Formula; Symmetry; System; Theory; Remark; Result
tantalum (Ta); Im-3m; sheared along [001] on (110), cell otherwise free to relax; r²SCAN; -; "volumetric strain at a shear strain of 1.4% 0.0 %; volumetric strain at a shear strain of 3.5% 0.0 %; volumetric strain at a shear strain of 7% 0.1 %; volumetric strain at a shear strain of 10.5% 0.3 %; volumetric strain at a shear strain of 14% 0.6 %"
reaction Ir(Cp)* → Ir* + (Cp)* on Ir(111); -; -; r2SCAN+rVV10//rev-vdW-DF2; "the same calculation in rev-vdW-DF2 missed its lab check; DFT didn't follow the whole path"; reaction barrier measured from the adsorbed reactant 1.19 eV